Calculated properties

An In atom (bonded to 6 O; 2.61 Å from the defect) at interstitial H (charge +1; as a hydroxyl; nearest metals In at 2.6 Å, In at 2.7 Å, In at 2.7 Å, In at 3.0 Å and Ga at 3.0 Å) in In-Ga-O in the amorphous phase (In:Ga at. ratio 1:1) was studied in r²SCAN (remark: such values missed their lab check, which had only other elements; a learned potential made the glass; includes a lasting rearrangement of the glass), where its quadrupole coupling C_Q of ¹¹⁵In equals -97 MHz and its field-gradient asymmetry η equals 0.67.
Within PBE0-D3(BJ)//ωB97X-D3(BJ), the gas-phase dissociative electron attachment e⁻ + TiMeCl3 → TiCl3 + CH3⁻ (remark: not checked against measurements) is found to have a thermochemical threshold energy at 0 K of 2.24 eV.
Within HISS, near-interfacial nitrogen vacancy in the Si$_{3}$N$_{4}$/Si(111) system (3.6 Å into a-Si$_{3}$N$_{4}$ from interface 2, 3 Si neighbors, E$_{F}$ = E$_{VBM}$(Si), N$_{2}$ molecule reference) (remark: one site in one model; the carrier is trapped on other atoms nearby; not converged with the cell's size; not checked against measurements) is found to have a formation energy (charge +2) of 1.37 eV and a formation energy (charge 0) of 2.99 eV.
Within RPBE//rev-vdW-DF2, CH$_{2}$CHCC* → CHCHCC* + H* on the Al-terminated Al$_{3}$Ta(110) surface (remark: not checked against measurements) is found to have a reaction energy (each species adsorbed separately) of 0.55 eV.
Within HSE06, V_O with added H near the a-SiO$_{2}$/a-InGaZnO$_{4}$ interface (model 2) (0.4 Å deep in a-SiO$_{2}$, measured from interface 1) (remark: one site in one model; includes a wider rearrangement of the stack; not checked against measurements) is found to have a binding energy (positive if bound) relative to interstitial H 5.0 Å into the amorphous SiO2 (Fermi level at the CBM of amorphous InGaZnO4) of 0.80 eV.
the elementary step CH$_{3}$OH* → CH$_{3}$O* + H* on Br-covered Mo(110) with 6.2 preadsorbed Br atoms per nm² (surface cell area 1.12 nm²) was studied in optB88-vdW//rev-vdW-DF2 (remark: not checked against measurements), where its reaction energy (each species adsorbed separately) equals -1.33 eV.
The etch step (*O)3GeF + HF(g) + H2O(g) → (*O)2GeF2 + *OH + H2O(g) (HF breaking the Ge-O back bond, with H2O as the proton's relay; Ge in place of the reacting Si atom) on OH-terminated SiO$_{2}$(101) (α-cristobalite, single silanols, 4.9 OH nm⁻²) (1.63 nm² surface cell) was studied in RPBE//r2SCAN+rVV10 (remark: r2SCAN+rVV10 missed its lab check on barriers; a barrierless path may exist; a higher saddle may lie on the way; a lower path may exist; the saddle covers only a later part of the step; the saddle covers only part of the step), where its reverse barrier (from the adsorbed products) equals 0.23 eV.
Within transition-state theory on rev-vdW-DF2//r2SCAN+rVV10, the reaction [I]* + HfCl4 → Cl* + [I]HfCl3 at a full inhibitor layer of iodoethane (bound by EtI → C2H4* + I* + ½ H2; 2.7 per nm²) on W (110), bare (at a gas pressure of 10 Pa, in a 1.48 nm² simulation cell) (remark: not checked against measurements; no saddle was found; the products lie above the transition state; with estimated vibrations) is found to have a log10 of the net rate per site in s⁻¹, ignoring competing reactions (150 °C) of -5.4, a log10 of the net rate per site in s⁻¹, ignoring competing reactions (250 °C) of -3.5 and a log10 of the net rate per site in s⁻¹, ignoring competing reactions (350 °C) of -2.2.
the gas-phase ion-pair formation e⁻ + SnCl3(SMe) → SnCl3⁻ + SMe⁺ + e⁻ was studied in B2GP-PLYP-D3(BJ)//ωB97X-D3(BJ) (remark: not checked against measurements), where its thermochemical threshold energy at 0 K equals 7.75 eV.
An O atom (bonded to 2 Ga and 1 Zn; 3.52 Å from the defect) at an O vacancy holding one H (charge -1; as H on metal; the missing O was bonded to 1 In and 2 Zn; nearest metals Zn at 1.9 Å, In at 2.4 Å, Zn at 2.8 Å, Ga at 3.2 Å and Ga at 3.4 Å) in InGaZnO$_{4}$ in a low-density amorphous state at 5.24 g/cm³ was studied in r²SCAN (remark: such values missed their lab check; a learned potential made the glass; metals trap two of the electrons, and in HSE06 such forms are almost never as stable as charge +1), where its quadrupole coupling C_Q of ¹⁷O equals 4.08 MHz and its field-gradient asymmetry η equals 0.56.
An O atom (bonded to 1 In and 2 Zn; 1.57 Å from the defect) at interstitial H (charge +1; as a hydroxyl; nearest metals Zn at 2.2 Å, Zn at 2.3 Å, In at 2.7 Å, In at 2.7 Å and In at 2.8 Å) in non-crystalline In–Ga–Zn oxide with [In]:[Ga]:[Zn] = 4:1:1 was studied in HSE06 on r2SCAN geometries (remark: such values missed their lab check; a learned potential made the glass; includes a lasting rearrangement of the glass), where its quadrupole coupling C_Q of ¹⁷O equals -3.97 MHz.
a free-standing (010) film of 6 cation layers cut from monoclinic (P21/c) Hf0.5Zr0.5O2 (Hf and Zr in alternate planes, with 2 H2O taken up on each face per 27 Å² cell) was studied in one-shot HSE06 on r2SCAN+rVV10 orbitals and geometries (remark: the same calculation in r2SCAN+rVV10 missed its lab check), where its surface energy (mean of both faces, relative to the crystal and free H2O at 0 K) equals -0.09 J/m² and its energy change from the bare film (per H2O taken up, negative if favorable) equals -1.199 eV.
the aqueous conversion of [Zn(C3H3O4)(H2O)5]⁺ (octahedral, singlet, ligand bound by 1 carboxyl O, protonated at carboxyl O) to [Zn(C3H3O4)(H2O)4]⁺ (trigonal bipyramidal, singlet, ligand bound by 1 carboxyl O, protonated at carboxyl O) (balanced by liquid water; ligand, in any protonation state: malonate) was studied in r2SCAN-D4/SMD//B3LYP-D4 with no outer waters (remark: not checked against measurements), where its standard Gibbs energy change at 25 °C equals 9.5 kJ/mol.
gaseous OsOF3 (name: trifluorooxoosmium) was studied in r2SCAN-D4//ωB97X-D3(BJ) (remark: not checked against measurements), where its vertical ionization energy equals 11.00 eV, its adiabatic ionization energy equals 10.33 eV, its vertical electron affinity equals 2.59 eV, its adiabatic electron affinity equals 3.02 eV and its anion vertical detachment energy equals 3.33 eV.
the bond scission of adsorbed SiI$_{2}$CH$_{2}$CHCH$_{2}$ that gives CH$_{2}$CHCH$_{2}$* and SiI$_{2}$* on the Si-terminated (111) surface of CoSi$_{2}$ was studied in harmonic transition-state theory on r2SCAN+rVV10//rev-vdW-DF2 (remark: the same calculation in rev-vdW-DF2 missed its lab check on barriers), where its log10 of the forward rate constant in s⁻¹ (200 °C) equals 4.8, its log10 of the forward rate constant in s⁻¹ (300 °C) equals 6.4, its log10 of the forward rate constant in s⁻¹ (400 °C) equals 7.5 and its log10 of the backward rate constant in s⁻¹ (300 °C, per site at unit coverages) equals 7.0.
the gas-phase reaction Ti(N(CH3)2)3Cp → Ti(N(CH3)2)2Cp + N(CH3)2 was studied in a collision-limit estimate on r2SCAN-D4//PBE0-D3(BJ) with Lindemann falloff (remark: not checked against measurements), where its log10 of an upper bound on the rate constant in s⁻¹ (300 °C, in 100 Pa of N2) equals -4.4.